compound & symmetry & theory & result \\
\hline
Ac2 Cu1 K1 O5 & P4/mbm & r2SCAN & E_above_hull 7 meV/atom; E_coh per atom 5.40 eV per atom; density 7.26 g/cm3; formation energy with SOC -2.508 eV per atom \\
Dy2Mo3O10(SeO3)2·H2O & P2_1/m & r2SCAN & H-site Vzz 3.50 ×10²¹ V/m²; quadrupole asymmetry parameter for hydrogen 0.15; magnitude of the H quadrupole coupling constant 0.242 MHz; highest zero-field quadrupole resonance frequency of the H nuclei 0.191 MHz \\